compound  space group  functional  result
MgCdGeSe4  Pnma  r2SCAN  optical permittivity ε_opt 6.69; frequency of the lowest-lying optic mode at the zone centre 29 1/cm; top of the phonon spectrum at Γ with the LO–TO correction applied 314 1/cm
KNaS  Pnma  r2SCAN  optical permittivity ε_opt 3.32; min. optical phonon freq. 84 1/cm; top of the phonon spectrum at Γ with the LO–TO correction applied 277 1/cm; Na vibrational wavenumber (in phase with its own images) 175 1/cm
sillimanite (Al2SiO5)  Pnma  HSE06  optical permittivity ε_opt 2.69; frequency of the lowest-lying optic mode at the zone centre 116 1/cm; top of the phonon spectrum at Γ with the LO–TO correction applied 1241 1/cm
rankinite (tricalcium disilicate)  -  r2SCAN  optical permittivity ε_opt 2.80; min. optical phonon freq. 61 1/cm; top of the phonon spectrum at Γ with the LO–TO correction applied 1057 1/cm; polar coupling factor 1/ε(∞) − 1/ε(0) 0.246
SrCaNF  R3m  r2SCAN  optical permittivity ε_opt 4.18
molybdenum difluoride dioxide  R3  r2SCAN  optical permittivity ε_opt 2.78; frequency of the lowest-lying optic mode at the zone centre 42 1/cm; top of the phonon spectrum at Γ with the LO–TO correction applied 1031 1/cm; average polar-mode frequency ⟨ω⟩ 322 1/cm
LiCdInO3  Imm2  r2SCAN  optical permittivity ε_opt 4.48; min. optical phonon freq. 106 1/cm; top of the phonon spectrum at Γ with the LO–TO correction applied 604 1/cm; Li vibrational wavenumber (in phase with its own images) 302 1/cm
CsLi2BN2  I4/mmm  PBEsol  optical permittivity ε_opt 4.27; frequency of the lowest-lying optic mode at the zone centre 137 1/cm; top of the phonon spectrum at Γ with the LO–TO correction applied 1708 1/cm; polar coupling factor 1/ε(∞) − 1/ε(0) 0.168
delafossite-type copper tantalum nitride  -  r2SCAN  optical permittivity ε_opt 13.36; frequency of the lowest-lying optic mode at the zone centre 67 1/cm; top of the phonon spectrum at Γ with the LO–TO correction applied 795 1/cm; average polar-mode frequency ⟨ω⟩ 90 1/cm
NaLiPb2Te3  R3m  r2SCAN  optical permittivity ε_opt 10.19; frequency of the lowest-lying optic mode at the zone centre 34 1/cm; top of the phonon spectrum at Γ with the LO–TO correction applied 323 1/cm; average polar-mode frequency ⟨ω⟩ 42 1/cm
LiSc(CN2)2  C2/m  HSE06  optical permittivity ε_opt 3.83; frequency of the lowest-lying optic mode at the zone centre 153 1/cm; top of the phonon spectrum at Γ with the LO–TO correction applied 2306 1/cm
NaNbO3  R3m  r2SCAN  optical permittivity ε_opt 4.79
RbNbB2O6  Cc  r2SCAN  optical permittivity ε_opt 3.17; frequency of the lowest-lying optic mode at the zone centre 42 1/cm; top of the phonon spectrum at Γ with the LO–TO correction applied 1512 1/cm
LiCaLaCl6  P3  r2SCAN  optical permittivity ε_opt 3.45
CaPd2I6  C2/m  r2SCAN  optical permittivity ε_opt 6.96
AgC4N3  Ima2  r2SCAN  optical permittivity ε_opt 3.23; frequency of the lowest-lying optic mode at the zone centre 34 1/cm; top of the phonon spectrum at Γ with the LO–TO correction applied 2299 1/cm